DFT results

- insertion reaction MoOCl4 + SiH2 → MoO(SiH2Cl)Cl3 in the gas phase: ωB97X-D3(BJ) (remark: a species has a lower, rearranged form) d(Mo–Cl) of the broken bond in the product 3.56 Å, Mo–Cl Mayer bond order in the product (broken bond) 0.06, Mo-Si distance in the product (new bond) 2.55 Å, Mayer bond order of the product's new molybdenum–silicon bond 0.83, Si-Cl distance in the product (new bond) 2.05 Å, Mayer bond order of the product's new silicon–chlorine bond 1.15
- gaseous MoCl(CO)4⁻, singlet, anion of: tetracarbonylchloromolybdenum: ωB97X-D3(BJ) distance between the molybdenum and chlorine atoms 2.462 Å, smallest molybdenum–carbon internuclear separation (central atom to ligand) 1.921 Å, center-to-ligand d_max(Mo–C) 2.037 Å, smallest C–Mo–C bond angle 85 deg, ∠(C–Mo–C)_max 172 deg, min ∠C-Mo-Cl 94 deg
- intermediate in the insertion reaction MoOCl3 + SiCl2 → MoO(SiCl3)Cl2 in the gas phase, doublet, with both the old and the new bonds: ωB97X-D3(BJ) distance between the Mo and Cl atoms whose bond is broken in the reaction 2.57 Å, MBO of the Mo–Cl bond that breaks in the reaction 0.48, d(Mo–Si) for the bond formed by the reaction 2.45 Å, Mayer bond order (MBO) of the Mo–Si bond created during the reaction 0.91, d(Si–Cl) for the bond formed by the reaction 2.15 Å, Mayer bond order (MBO) of the Si–Cl bond created during the reaction 0.87
- gaseous MoCl2I⁺, triplet, cation of: dichloroiodomolybdenum: ωB97X-D3(BJ) molybdenum–chlorine distance (centre to ligand) 2.155 Å, distance between the molybdenum and iodine atoms 2.476 Å, Cl–Mo–Cl angle 133 deg, chlorine–molybdenum–iodine angle 114 deg
- the transition state of the gas-phase ligand exchange MoO2Cl2 + SiH3N(CH3)2 → MoO2(N(CH3)2)Cl + SiH3Cl, singlet path: ωB97X-D3(BJ) interatomic distance R(Mo-Cl) of the cleaving bond 2.74 Å, Mo–Cl Mayer BO (bond being broken) 0.39, interatomic distance R(Si-N) of the cleaving bond 2.24 Å, Si–N Mayer BO (bond being broken) 0.35, interatomic distance R(Mo-N) of the incipient bond 2.03 Å, Mo–N Mayer bond order (forming bond) 0.73
- entrance-channel complex of the protolysis MoCl4(g) + CH3CH(CH3)OH(g) → Mo(CH3CH(CH3)O)Cl3(g) + HCl(g), triplet state: ωB97X-D3(BJ) distance between the Mo and Cl atoms whose bond is broken in the reaction 2.26 Å, MBO of the Mo–Cl bond that breaks in the reaction 1.01, distance between the H and O atoms whose bond is broken in the reaction 0.97 Å, MBO of the H–O bond that breaks in the reaction 0.94, d(Mo–O) for the bond formed by the reaction 2.22 Å, Mayer bond order (MBO) of the Mo–O bond created during the reaction 0.25
- insertion reaction MoCl5 + SiH2 → Mo(SiH2Cl)Cl4 in the gas phase: ωB97X-D3(BJ) d(Mo–Cl) of the broken bond in the product 2.78 Å, Mo–Cl Mayer bond order in the product (broken bond) 0.32, Mo-Si distance in the product (new bond) 2.48 Å, Mayer bond order of the product's new molybdenum–silicon bond 0.87, Si-Cl distance in the product (new bond) 2.07 Å, Mayer bond order of the product's new silicon–chlorine bond 1.01
- gaseous MoClBr3, name: tribromochloromolybdenum: ωB97X-D3(BJ) distance between the molybdenum and chlorine atoms 2.219 Å, molybdenum–bromine distance (centre to ligand) 2.360 Å, smallest Br–Mo–Br bond angle 108 deg, ∠(Br–Mo–Br)_max 109 deg, bromine–molybdenum–chlorine angle 110 deg